First-principles data

r2SCAN gives Si4CSn3 in Pm (uniaxially strained by +3% along [010], zero transverse strain) a density of states within about 0.2 eV of the Fermi energy of 0.145 states/eV per atom, an E_strain of 7.581 meV/atom and a uniaxial normal stress (compression negative) of 3.411 GPa.
PBE gives Cd4AuRh in I422 a density of states within about 0.2 eV of the Fermi energy of 0.216 states/eV per atom.
revTPSS predicts that Pt5HgP in P4/mmm (+3.6% biaxial strain in the (001) plane) has a density of states within about 0.2 eV of the Fermi energy of 0.647 states/eV per atom.
r2SCAN gives L12 Cu3Au (at 8 GPa) a density of states within about 0.2 eV of the Fermi energy of 0.237 states/eV per atom.
LDA gives Ti2Ge in R-3m a density of states within about 0.2 eV of the Fermi energy of 0.617 states/eV per atom and a mean Fermi speed of 1.898 10⁵ m/s.
PBEsol predicts that Sb2GaAs3 in Imm2 (at the lattice parameters of In2GaAs3) has a density of states within about 0.2 eV of the Fermi energy of 0.552 states/eV per atom.
PBEsol predicts that Sn4Ni3 in C2/m (+0.8% biaxial strain parallel to (010)) has a density of states within about 0.2 eV of the Fermi energy of 0.401 states/eV per atom, an E_strain of 1.189 meV/atom and a mean in-plane stress σ∥ (positive = tensile) of 1.380 GPa.
PBE gives CoFeB2 in P21/m (+0.75% uniaxial strain parallel to [010]) a density of states within about 0.2 eV of the Fermi energy of 0.653 states/eV per atom, a spin polarization P close to the Fermi level of -67.57 %, a largest on-site spin moment of 1.086 Bohr magnetons, an E_strain of 0.383 meV/atom and a uniaxial normal stress (compression negative) of 2.089 GPa.
PBEsol predicts that gamma''-FeN (-2.4% biaxial strain parallel to (001)) has a density of states within about 0.2 eV of the Fermi energy of 0.652 states/eV per atom, a mean Fermi speed of 3.560 10⁵ m/s, an E_strain of 6.924 meV/atom and a mean in-plane stress σ∥ (positive = tensile) of -4.724 GPa.
r2SCAN predicts that zinc blende SnGe has a density of states within about 0.2 eV of the Fermi energy of 0.015 states/eV per atom and a total-energy difference E − E_Imm2 of -43.90 meV/atom.
PBE gives CuAgLiSe2 in C2/m a density of states within about 0.2 eV of the Fermi energy of 0.358 states/eV per atom.
PBE predicts that CoFe in Imma has a density of states within about 0.2 eV of the Fermi energy of 0.688 states/eV per atom, a mean Fermi speed of 3.708 10⁵ m/s, a spin polarization P close to the Fermi level of -58.46 % and a largest on-site spin moment of 2.667 Bohr magnetons. In experiments on CoFe (Pm-3m), the ordered moment is 2.9 μB (for Fe).
PBEsol gives InAgTe2 in R-3m a density of states within about 0.2 eV of the Fermi energy of 0.532 states/eV per atom and a mean Fermi speed of 6.468 10⁵ m/s.
PBEsol predicts that NiHfSi2 in Pmn21 (+2.25% biaxial strain parallel to (001)) has a density of states within about 0.2 eV of the Fermi energy of 0.299 states/eV per atom, an E_strain of 13.07 meV/atom and a mean in-plane stress σ∥ (positive = tensile) of 6.466 GPa.
RPBE gives InLi in Pm-3m a density of states within about 0.2 eV of the Fermi energy of 0.291 states/eV per atom and a mean Fermi speed of 12.39 10⁵ m/s.
LDA gives Zr5C2N3 in R-3m (-2.4% biaxial strain parallel to (0001)) a density of states within about 0.2 eV of the Fermi energy of 0.255 states/eV per atom.
WC gives Ni4Fe3Mn in I4/mmm a density of states within about 0.2 eV of the Fermi energy of 0.879 states/eV per atom, a spin polarization P close to the Fermi level of -39.28 % and a largest on-site spin moment of 3.092 Bohr magnetons.
PBE gives Al4C2Sn in R3m a density of states within about 0.2 eV of the Fermi energy of 0.216 states/eV per atom.
LDA gives Ga6CuIr in P-6m2 (at 4 GPa) a density of states within about 0.2 eV of the Fermi energy of 0.384 states/eV per atom.
PBEsol predicts that Heusler Co2FeGe in Fm-3m (remark: doubtful) has a density of states within about 0.2 eV of the Fermi energy of 0.905 states/eV per atom and a spin polarization P close to the Fermi level of -56.30 %.
PBEsol predicts that BiGa3Tl3Li in P4mm (remark: doubtful) has a density of states within about 0.2 eV of the Fermi energy of 0.258 states/eV per atom.
PBEsol predicts that Ag3CuCo2Sn2 in Pm (on the lattice of Ag3CuPd2Sn2) has a density of states within about 0.2 eV of the Fermi energy of 0.827 states/eV per atom, a spin polarization P close to the Fermi level of -42.36 % and a largest on-site spin moment of 1.065 Bohr magnetons.
PBEsol predicts that CSi7 in P3m1 (at 1.5 GPa) has a density of states within about 0.2 eV of the Fermi energy of 0.108 states/eV per atom.
r²SCAN+rVV10 predicts that InAg2Mg in Fm-3m (at the lattice parameters of MgAg2Cd) has a density of states within about 0.2 eV of the Fermi energy of 0.194 states/eV per atom and a mean Fermi speed of 14.70 10⁵ m/s.